Calculated properties

Calculations on the aqueous equilibrium [Si(OH)4] + C2H4O2 ⇌ [Si(C2H3O2)(OH)3] + H2O (ligand, in any protonation state: acetate) with DLPNO-CCSD(T)/CBS//B3LYP-D4 plus ωB97M-V/SMD solvation with no outer waters (remark: not checked against measurements, and ωB97M-V/SMD's mean absolute error on binding constants is 8.1 log units) yield a common logarithm of the reaction equilibrium constant at 25 °C of -3.3.